Crystal; System; Theory; Remark; Result
freestanding (001)-oriented monoclinic HfO₂ (P21/c) thin film with a thickness of 6 cation layers; with 1 × (O added as a peroxide) on each face per 26 Å² cell; r2SCAN on r2SCAN+rVV10 geometries; not checked against measurements; "surface energy (mean of both faces, relative to the crystal and free O2 at 0 K) 1.84 J/m2; energy relative to the bulk monoclinic (P21/c) phase and free O2 at 0 K 505.8 meV per cation; energy change from the bare film (per O added as a peroxide, taking up O2, negative if favorable) 0.127 eV; magnitude of the difference between its faces' vacuum levels 0.00 eV"
freestanding (001)-oriented monoclinic ZrO₂ (P21/c) thin film with a thickness of 4 cation layers; with 2 × (O replaced by 2 F) on each face per 27 Å² cell; LDA on r2SCAN+rVV10 geometries; not checked against measurements; "surface energy (mean of both faces, relative to the crystal and free HF and H2O at 0 K) -1.04 J/m2; energy relative to the bulk monoclinic (P21/c) phase and free HF and H2O at 0 K -435.7 meV per cation; energy change from the bare film (per O replaced by 2 F, taking up HF and giving off H2O, negative if favorable) -2.391 eV; magnitude of the difference between its faces' vacuum levels 0.01 eV"
freestanding (111)-oriented monoclinic Hf₀.₅Zr₀.₅O₂ (P21/c) thin film with a thickness of 5 cation layers; Hf and Zr in alternate planes, with 1 × (O added as a peroxide) on each face per 49 Å² cell; LDA on r2SCAN+rVV10 geometries; not checked against measurements; "surface energy (mean of both faces, relative to the crystal and free O2 at 0 K) 1.53 J/m2; energy relative to the bulk monoclinic (P21/c) phase and free O2 at 0 K 467.8 meV per cation; energy change from the bare film (per O added as a peroxide, taking up O2, negative if favorable) -0.148 eV; magnitude of the difference between its faces' vacuum levels 0.08 eV"